First-principles data

Task: estimate the r²SCAN+rVV10 result for CdH10C8O12 (P-1).
Answer: effective hole mass 25° away from the [1−10] direction 1.1 m0 and m<sub>h</sub>* (8° from c) 2.0 m0

Q: What does r²SCAN give for PrY<sub>3</sub>S<sub>6</sub> (P2<sub>1</sub>/m)?
A: The m<sub>h</sub>* (32° from c) is 0.37 m0, the m<sub>h</sub>* along b is 1.4 m0 and the effective hole mass along a direction tilted 32° from the normal to the b–c plane is 2.0 m0.

Q: What does r²SCAN+rVV10 give for Y4MgSe7 (Cm)?
A: The hole eff. mass (2° from ab-plane normal) is 0.29 m0, the hole band mass in a direction inclined at 2° to [100] is 1.1 m0 and the m<sub>h</sub>* along b is 2.0 m0.

Q: What does r²SCAN give for Sr<sub>3</sub>CaNb<sub>2</sub>O<sub>9</sub> (P2<sub>1</sub>/c)?
A: The hole eff. mass (3° from ab-plane normal) is 8.0 m0, the m<sub>h</sub>* along b is 11 m0 and the hole band mass in a direction inclined at 3° to [100] is 38 m0.